DFT results

Q: What does PBE0-D3(BJ)/SMD//B3LYP-D4 with no outer waters give for the aqueous ligand substitution [Sn(HO$_{2}$)(OH)$_{3}$(H$_{2}$O)$_{2}$] + H$_{2}$O$_{2}$ → [Sn(HO$_{2}$)$_{2}$(OH)$_{2}$(H$_{2}$O)$_{2}$] + H$_{2}$O (ligand, in any protonation state: peroxide) (remark: not checked against measurements, and ωB97M-V/SMD's mean absolute error on binding constants is 8.1 log units)?
A: The log10(K$_{eq}$) at T = 25 °C is -1.7.

Q: What does transition-state theory on HSE06-D3(BJ)//r2SCAN+rVV10 give for the reaction Cl* + H* → HCl(g) (recombinative desorption) at the two atoms of one dimer (Si-Cl and Si-H) on otherwise H-terminated Si(001)-2×1 with −3.0% in-plane strain (2.22 nm² cell) (remark: r2SCAN+rVV10 missed its lab check on barriers; the products lie above the transition state; the saddle may be that of another motion)?
A: The log10 of the rate coefficient for crossing the barrier, in s⁻¹, at 400 °C is -5.5, the log10 of the rate coefficient for crossing the barrier, in s⁻¹, at 600 °C is -0.8, the log10 of the rate coefficient for crossing the barrier, in s⁻¹, at 800 °C is 2.1 and the log10 of the rate coefficient for crossing the barrier, in s⁻¹, at 1000 °C is 4.1.

Q: What does r2SCAN+rVV10//rev-vdW-DF2 give for the dissociation of adsorbed CH$_{3}$C(C)CH into adsorbed CH$_{3}$C(C)C and H on Ni(111) (remark: not checked against measurements)?
A: The surface reaction energy ΔE, each adsorbate in its own cell is 0.10 eV.

Q: What does r2SCAN ΔSCF on r2SCAN+rVV10 geometries give for a C atom (in C6H19HfN4; bonded to 2 H, N and C; one of 2 alike) of the adsorbed product of the step O-Hf(NEtMe)3* + N2H4 → O-Hf(NEtMe)2(NHNH2)* + HNEtMe (earlier: Hf(NEtMe)4 binds at O-H and loses NEtMe as HNEtMe) on α-cristobalite SiO2(101) with 4.9 single silanols per nm² (coverage 0.61 per nm²) (remark: not checked against measurements; the product may have lower forms)?
A: The C 1s binding energy shift relative to C bonded to 2 H, N and C in gas-phase Hf(NEtMe)4 is -0.08 eV, the initial-state part of the C 1s shift (relative to C bonded to 2 H, N and C in gaseous Hf(NEtMe)4) is 0.53 eV and the final-state (screening) part of the C 1s shift (relative to C bonded to 2 H, N and C in gaseous Hf(NEtMe)4) is -0.61 eV.

Q: What does harmonic transition-state theory on optB88-vdW//rev-vdW-DF2 give for the surface reaction TaNF$_{3}$(ads) → TaF$_{3}$(ads) + N(ads) on ε-TaN(10$\bar{1}$1) with N termination (remark: the same calculation in rev-vdW-DF2 missed its lab check on barriers)?
A: The log10 of the forward rate constant in s⁻¹ at 200 °C is -29.3, the log10 of the forward rate constant in s⁻¹ at 300 °C is -21.9, the log10 of the forward rate constant in s⁻¹ at 400 °C is -16.7 and the log10 of the reverse rate constant in s⁻¹ at 300 °C, per site at unit coverages is -14.2.

Task: estimate the r2SCAN+rVV10//rev-vdW-DF2 result for the reaction RuH2(PF3)2* → RuH2(PF3)* + PF3* on Al-terminated RuAl(100) (remark: this method puts whole depositions too far uphill; an adsorbate has partly split).
Answer: surface reaction energy ΔE, each adsorbate in its own cell 0.80 eV

Q: What does LAK on r2SCAN geometries give for an O atom (bonded to 2 In and 2 Zn; 3.05 Å from the defect) at an O vacancy holding two H (charge +2; as one H on metal and a hydroxyl; the missing O was bonded to 2 In and 2 Zn; nearest metals Zn at 1.8 Å, In at 2.1 Å, In at 2.4 Å, Zn at 3.0 Å and Ga at 3.4 Å) in amorphous In-Ga-Zn oxide (In:Ga:Zn = 1:1:2) (remark: such values missed their lab check; a learned potential made the glass)?
A: The ¹⁷O NMR quadrupolar coupling parameter C_Q is -2.29 MHz.

Task: estimate the r2SCAN result for the Cu_Al-B_i pair in Al (Fm$\bar{3}$m) (108-site supercell, 4.41 Å apart, sharing 1 host neighbour, B beside 6 Al).
Answer: minimum B-Al distance 2.12 angstrom

Task: estimate the transition-state theory on r2SCAN+rVV10 result for 1-hexene adsorbed on amorphous Al$_{2}$O$_{3}$ with 7.2 OH per 100 Å² of surface (1.11 nm² cell) (remark: not checked against measurements; one patch of a glass that a learned potential made; the slab has a lower form).
Answer: k$_{B}$ T² d ln k$_{des}$/dT for molecular desorption at 250 °C 0.63 eV, log10 of the frequency factor for molecular desorption in s⁻¹ at 250 °C 16.8, log10 k$_{des}$ (k$_{des}$ in s⁻¹) for desorption of the intact molecule at 150 °C 9.3, log10 k$_{des}$ (k$_{des}$ in s⁻¹) for desorption of the intact molecule at 250 °C 10.8, log10 k$_{des}$ (k$_{des}$ in s⁻¹) for desorption of the intact molecule at 350 °C 11.7 and log10 k$_{des}$ (k$_{des}$ in s⁻¹) for desorption of the intact molecule at 450 °C 12.4

Task: estimate the HSE06 (partly with r2SCAN force constants) + T-matrix and Boltzmann transport result for a Co-for-Ga substitution in gallium arsenide GaAs (charge -1, 3 unpaired electrons, no free-carrier scattering, 1e20 defects/cm³) (remark: the same calculation in r2SCAN missed its lab check on dopants that give free carriers; the defect's scattering is probably a little low; leaves out scattering by the defect's spin or reorientation; the change in the bonds probably reaches beyond the atoms calculated).
Answer: average rate of phonon scattering by defects at 0.5 THz 0.012 ns⁻¹, average rate of phonon scattering by defects at 1 THz 0.21 ns⁻¹, average rate of phonon scattering by defects at 1.5 THz 1.4 ns⁻¹, average rate of phonon scattering by defects at 2 THz 7.4 ns⁻¹, average rate of phonon scattering by defects at 3 THz 6.5 ns⁻¹ and average rate of phonon scattering by defects at 4 THz 3.0 ns⁻¹

Q: What does DD-PBE0 on HSE06 geometries give for a vacancy on the Si sublattice adjacent to a F interstitial in 4H-SiC (4H polytype, charge 0, spin 3/2, on the hexagonal site of Si, about Cs symmetry) (remark: a state with opposed spins is lower; not HSE06's ground state)?
A: The total spin population on the C atoms is 2.67 electrons, the total spin population on the F atoms is 0.13 electrons and the total spin population on the Si atoms is 0.20 electrons.

Task: estimate the LAK result for intermetallic LiRhIn$_{2}$ (Fm$\bar{3}$m) (r2SCAN structure).
Answer: Fermi velocity averaged over the Fermi surface 10.0 ×10⁵ m/s